Calculated properties

formula, case, theory, remark, "shortest H–Al distance between the molecule and the surface (H in the molecule, Al in the surface) [Å]", elevation of the precursor's Ru above the highest non-hydrogen atom of the undisturbed layer [Å], net Bader charge of the adsorbed molecule [e]
amorphous Al2O3 surface with an OH density of 7.2 nm⁻², "bis(ethylcyclopentadienyl)ruthenium adsorbed on a full inhibitor layer of ethanol (bound by EtOH + OH* → C2H5O* + H2O; 5.4 per nm²), less one molecule per cell,, surface cell area 1.11 nm²", r2SCAN+rVV10, one patch of a glass that a learned potential made; the slab has a lower form, 2.57, 2.6, 0.00